Cr<sub>2</sub>S<sub>3</sub> (Pnma, #62) | r²SCAN+rVV10 | enthalpy of formation: -1.00 eV/atom; vs experiment: Cr2S3 (phase not stated): formation enthalpy = -432.3 kJ/mol (298.15 K)
F<sub>6</sub>Ni<sub>2</sub>Sr (I-42m, #121) | r²SCAN+U | volume per atom: 13.5 Å^3/atom
Nd<sub>3</sub>Os<sub>2</sub>P<sub>6</sub>Ru<sub>4</sub> (I4/mmm, #139) | DFT (r2SCAN) | density: 9.22 g cm⁻³ | formation energy with respect to competing phases: 24 meV/atom | DOS at the Fermi level: 0.39 per eV per atom
BiSc<sub>3</sub> (P6<sub>3</sub>/mmc, #194) | DFT (r2SCAN) | enthalpy of formation: -0.37 eV/atom
CoF<sub>3</sub>Na (Cmcm, #63) | DFT (r2SCAN) | enthalpy of formation: -2.54 eV/atom
Cd<sub>2</sub>Ir (Cmcm, #63) | DFT (r2SCAN) | density: 11.02 g cm⁻³ | DOS at the Fermi level: 0.48 per eV per atom
Br<sub>2</sub>CCo<sub>2</sub>O<sub>3</sub> (C2, #5) | r²SCAN+rVV10 | magnetization M: 0.00 μB per atom
HNi<sub>4</sub> (P-43m, #215) | DFT (r2SCAN) | maximum on-site magnetic moment: 0.61 Bohr magnetons | magnetization: 0.60 T | magnitude of the spin polarisation P at the Fermi energy: 73 % | energy gain of the FM state over the most stable alternative spin configuration: 41.8 meV per magnetic atom
half-Heusler AsCdLi, treated as non-magnetic | DFT (r2SCAN) | density: 5.22 g cm⁻³ | crystal binding energy relative to isolated atoms: 2.43 eV/atom
GaTcTi<sub>2</sub> (Fm-3m, #225) | DFT (r2SCAN) | B<sub>0</sub>: 174 GPa
Ca<sub>3</sub>Cu<sub>4</sub> (R-3m, #166) | DFT (r2SCAN) | enthalpy of formation: -0.09 eV/atom
NbO<sub>3</sub>Rb (Cmcm, #63) | DFT (r2SCAN) | enthalpy of formation: -2.62 eV/atom